{"compound": "PtAg3Cu4", "space_group": "Pmm2, no. 25", "system": "+0.5% biaxial strain parallel to (100)", "method": "vdW-DF-C09", "electronic density of states near the Fermi level (within about 0.2 eV) [states/eV per atom]": 0.243}
{"compound": "NiCu6", "space_group": "C2/m, no. 12", "system": "-1.5% axial strain in the [010] direction", "method": "HSE12", "electronic density of states near the Fermi level (within about 0.2 eV) [states/eV per atom]": 0.262, "E(ε) − E(0) [meV per atom]": 0.806, "stress along the uniaxial loading direction (positive for tension) [GPa]": -1.568}